Simulation summary

## CaMgCuS₃ (P-6, #174), [0001] axis strained by +3%, remaining dimensions unchanged
MACE-MPA-0 (machine-learned potential) results
strain-induced change in total energy: 5.501 meV atom⁻¹
uniaxial stress (tension positive): 2.681 GPa